{"compound": "scheelite-type LuVO4", "space_group": "I41/a", "system": "(001) surface, 11.0 Å film", "method": "r2SCAN", "average nearest-neighbour interatomic distance [Å]": 1.811, "film thickness measured between the outermost atomic centers [Å]": 10.06, "closest atom–atom distance [Å]": 1.701}